{"formula": "trigonal calcium dihydroxide (Ca(OH)2)", "sg": "P-3m1, No. 164", "xc": "r2SCAN+U, scaled to measurement", "energy of Mn²⁺'s emission from r2SCAN+U [eV]": 1.61}